First-principles data

| formula | system | theory | remark | E(+1/0) − E_V, with E_V of Si [eV] |
|---|---|---|---|---|
| Si dangling bond (backed by two Si and one O) with added O near the interface of HfO2/SiO2 on Si(001) | 0.6 Å beneath the top (001) surface of Si in contact with SiO₂, interface 1 | r2SCAN | one site in one model; one charge is only metastable; a lower structure may be missing; the passivant also bonds to other atoms; the defect moves or rebonds away from this site; the same calculation in HSE06 missed its lab check | 1.41 |